Calculated properties

| crystal | space group | system | functional | calculated E_gap [eV] |
|---|---|---|---|---|
| (101) tetragonal RuRh₄Al₅ surface | P4/mmm | 5.8 Å film | HSE | 0.00 |